Simulation summary

galena (PbS) [Fm-3m], Si on S's site by r²SCAN+rVV10 (remark: this charge state isn't settled) -> distance from the Si atom to its nearest neighbour, S (charge +2) 2.19 Å, displacement of the Si atom from the lattice site (charge +2) 0.90 Å, distance from the Si atom to its nearest neighbour, Pb (charge -1) 2.86 Å, displacement of the Si atom from the lattice site (charge -1) 0.00 Å, distance from the Si atom to its nearest neighbour, Pb (charge -2) 2.83 Å, displacement of the Si atom from the lattice site (charge -2) 0.00 Å